First-principles data

Within r²SCAN, Lu3Fe2Si3 (Cmcm) is found to have a magnetic moment per atom of 0.0 μ_B/atom.
Within HSE06+D3, AlSe (#194) is found to have a magnetic moment per atom of 0.0 μ_B/atom.
GaHf₂O₈Sb (#71) was studied in r²SCAN, where its magnetic moment per atom equals 0.0 μ_B/atom.
Cu₂Y (#74) was studied in GGA-PBEsol, where its magnetic moment per atom equals 0.0 μ_B/atom.
Cd₂HgSe₄Zn (#31) was studied in r2SCAN+rVV10, where its magnetic moment per atom equals 0.0 μ_B/atom.
PbGa4Ge3Sb4O24 (Pmm2) was studied in r²SCAN, where its magnetic moment per atom equals 0.0 μ_B/atom.
Hf2BeC2 (R3m) was studied in r²SCAN, where its magnetic moment per atom equals 0.0 μ_B/atom.
Within r²SCAN, Ba₄Nb₄O₂₄Pb₃Ti₄ (#164) (remark: the magnetic order is undecided) is found to have a magnetic moment per atom of 0.0 μ_B/atom.
BLu₃S₆ (#36) was studied in r2SCAN+D3, where its magnetic moment per atom equals 0.0 μ_B/atom.
Within r²SCAN, Bi₂MnO₆Ti (#146) is found to have a magnetic moment per atom of 0.0 μ_B/atom.
AlCMg₂ (#166) was studied in r²SCAN, where its magnetic moment per atom equals 0.0 μ_B/atom.
Within r2SCAN+rVV10, NaNb₂RbSe₄ (#11) is found to have a magnetic moment per atom of 0.0 μ_B/atom.
PaUTi (P-6m2) was studied in r²SCAN, where its magnetic moment per atom equals 0.0 μ_B/atom.
GeIr₄Si₃ (#6) was studied in r²SCAN, where its magnetic moment per atom equals 0.0 μ_B/atom.
Au₈Hg₃O₁₆Pb (#81) was studied in r2SCAN+rVV10, where its magnetic moment per atom equals 0.0 μ_B/atom.
Within r²SCAN, MgBe3B2N2 (R3m) is found to have a magnetic moment per atom of 0.0 μ_B/atom.